Calculated properties

When an O atom (in BClHO; bonded to H and B; accepting an H bond from O, donating an H bond to O) of the adsorbed product of the step O-BCl2* + H2O → O-BCl(OH)* + HCl (earlier: BCl3 binds at O-H and loses Cl as HCl) on low-cristobalite SiO2 (101) facet terminated by single silanols at 4.9/nm² (adsorbed at a surface density of 0.61 × 10¹⁴ per cm²) is calculated with r²SCAN+rVV10 (remark: the product may have lower forms), the bond length O-H is 0.98 Å, the bond length O-B is 1.35 Å, the hydrogen-bond length from H to its acceptor (accepted from O) is 2.04 Å, the hydrogen-bond length from H to its acceptor (donated to O) is 1.89 Å and the height above the adsorbate-free surface's top heavy atom is 1.3 Å.